First-principles data

| Crystal | Case | Method | Remark | Mean B–W bond distance between adsorbate and surface [Å] | Mean O–W bond distance between adsorbate and surface [Å] | Mean C–W bond distance between adsorbate and surface [Å] | Average total Bader charge of the largest chemisorbed fragment of a molecule [e] | Change in surface dipole moment per simulation cell from the uninhibited surface (positive when its positive end faces outward) [e Å] |
|---|---|---|---|---|---|---|---|---|
| clean (110) surface of tungsten | inhibitor layer of pinacolborane (bound by HBpin → BC6H12O2* + ½ H2), 1.48 nm² cell, 0.7 molecules per nm² | r2SCAN+rVV10 | this form may be reached only by further steps | 2.35 | 2.19 | 2.38 | -1.21 | 0.86 |